First-principles data

Crystal, System, Theory, Remark, Segregation energy from substitutional solution in the Al₂O₃ bulk (negative when the solute is bound) [eV]
Y substituting for Al at the (01-12) twin boundary in corundum Al2O3, "substituting on the most open Al site, charge 0, one solute atom per 0.98 nm²", r2SCAN, not checked against measurements, -1.25